Ti5S8 (C2/m, monoclinic) (+2.4% biaxial strain in the (001) plane) was studied in GGA-PBEsol, where its theoretical band gap equals 0.00 eV.
Within PBE+D3(BJ), GaPI (P-3m1) is found to have a theoretical band gap of 0.00 eV.
sinoite (disilicon dinitride oxide) (-2% biaxial strain in the (010) plane) was studied in GGA-PBEsol, where its theoretical band gap equals 5.28 eV.
K2TaNbO6 (P4mm, tetragonal) (-0.75% uniaxial strain along [100]) was studied in HSE06@PBE, where its theoretical band gap equals 3.49 eV. Experiment gives unstrained KTa0.5Nb0.5O3 (alloy) a band gap of 3.6 eV.
Within SCAN, octalithium silicate (P6_3cm, hexagonal) is found to have a theoretical band gap of 5.21 eV.
Within LDA, Ga2B2N3As (Pmm2, orthorhombic) (at 2 GPa) is found to have a theoretical band gap of 0.67 eV.
Within LDA, PZT 50/50 (Pmm2, orthorhombic) (+3.38% shear strain between [100] and [001]) is found to have a theoretical band gap of 2.39 eV.
Within PBEsol+D3, SnGeSi2O8 (Immm, orthorhombic) (at 12 GPa) is found to have a theoretical band gap of 3.02 eV.
Ga4PAsSb2 (I-4, tetragonal) (on the lattice of In4PAsSb2) was studied in LDA, where its theoretical band gap equals 0.00 eV.
KHgCl3 (Pm-3m, cubic) (on the lattice of KCdCl3) was studied in GGA-PBE, where its theoretical band gap equals 0.00 eV.
B1 calcium oxide was studied in GW (G0W0@PBE), where its theoretical band gap equals 5.91 eV. In the lab, it shows a band gap of 7.0 eV (NaCl type, approximate value).
delafossite CuInO2 (R-3m) (-3% uniaxial strain along [0001]) was studied in GW (G0W0@PBE), where its theoretical band gap equals 1.47 eV.